Simulation summary

crystal, symmetry, system, theory, remark, result
Ru3AgYb2Si4, "C222, orthorhombic", -, PET-OMat-S (machine-learned potential), -, "Hill-averaged shear modulus G_H 65.66 GPa; Young's modulus (Voigt–Reuss–Hill average) 170.9 GPa; maximum zone-centre phonon frequency ω_max of the modelled cell 453.5 cm⁻¹; energy of mixing ΔE_mix (reference states: YbRu2Si2 and YbAg2Si2, both in space group I4/mmm) 41.72 meV atom⁻¹; isotropic Poisson ratio (VRH) 0.302; longitudinal sound velocity v_l (polycrystalline) 5.176 km/s"
Cs3PS3, R3m, "+1.5% uniaxial strain along [1-100], other dimensions held", BLYP, doubtful: it relaxed to a cell whose proportions differ from the given one's by over 8%, energy difference ΔE with respect to the unstrained lattice 0.355 meV atom⁻¹; longitudinal stress in uniaxial tension (+) or compression (−) 0.182 GPa